Simulation summary

ordered Hf0.5Zr0.5SSe [P1], P1 order with 67% unlike pairs | PBEsol | energy relative to the C2 order with 67% unlike pairs -0.242 meV/atom
ordered Ge0.5Si0.5SSe [C2], C2 order with 50% unlike pairs | r2SCAN | energy relative to the C2 order with 67% unlike pairs 2.110 meV/atom
CdAl2Se2Te2 [Ama2], C2 order with 50% unlike pairs | optB88-vdW (remark: doubtful: it includes the strain energy of another functional's geometry) | energy relative to the C2 order with 67% unlike pairs 48.93 meV/atom
SeS2 [C2], C2 order with 33% unlike pairs | LDA | energy relative to the C2 order with 67% unlike pairs -8.013 meV/atom